Calculated properties

Compound; Space group; Method; Result
HfSbTc2; Fm-3m, No. 225; PBEsol; "logarithmically averaged phonon energy ħω_log 17.8 meV; λ⟨ω²⟩ 68 meV²"
IrLiScSn; F-43m, No. 216; PBEsol; "logarithmically averaged phonon energy ħω_log 16.3 meV; clean-limit London penetration depth 55 nm; superconducting coherence length in the clean limit 1647 nm; λ⟨ω²⟩ 179 meV²"
La2N; R-3m, No. 166; PBEsol; "logarithmically averaged phonon energy ħω_log 13.0 meV; clean-limit London penetration depth 69 nm; superconducting coherence length in the clean limit 247 nm; relative width of the superconducting gap distribution on the Fermi surface 109 %; λ⟨ω²⟩ 225 meV²"
BaMg2PdPt; I4mm; PBEsol; "logarithmically averaged phonon energy ħω_log 10.9 meV; λ⟨ω²⟩ 54 meV²"
uranium trisilicide; Pm-3m, No. 221; PBEsol; "logarithmically averaged phonon energy ħω_log 22.6 meV; λ⟨ω²⟩ 124 meV²"
Na3PtRa5; I4mm, No. 107; PBEsol; "logarithmically averaged phonon energy ħω_log 4.6 meV; λ⟨ω²⟩ 9 meV²"
Te4Zr; P4/mcc, No. 124; PBEsol; "logarithmically averaged phonon energy ħω_log 10.0 meV; λ⟨ω²⟩ 61 meV²"
MgGa2; P-62m; PBEsol; "logarithmically averaged phonon energy ħω_log 10.5 meV; clean-limit London penetration depth 40 nm; superconducting coherence length in the clean limit 687 nm; relative width of the superconducting gap distribution on the Fermi surface 29 %; λ⟨ω²⟩ 119 meV²"